DFT results

r²SCAN+rVV10 run on a-Si3N4 with an areal density of 4.3 per nm² for NH2 and 4.3 per nm² for NH, methoxo(methyl)bis(methylcyclopentadienyl)hafnium adsorbed on a full inhibitor layer of acetic acid (bound by AcOH + NH2* → C2H3O2* + NH3; 4.3 per nm²), 1.16 nm² cell (remark: one patch of a glass that a learned potential made; the slab has a lower form) finished: closest approach of the molecule's H to any inhibitor O atom = 2.47 Å, h(Hf) of the precursor above the uppermost heavy atom of the unperturbed layer = 2.3 Å, net molecular charge in the adsorbed state (Bader partitioning) = 0.02 e